DFT results

PBEsol predicts that Cu2InAlTe4 [I-4] (-2.4% uniaxial strain along [110]) has a directionally averaged hole effective mass (harmonic mean) of 0.139 mₑ, an E(ε) − E(0) of 3.417 meV atom⁻¹ and a uniaxial stress (+ tensile, − compressive) of -1.586 GPa.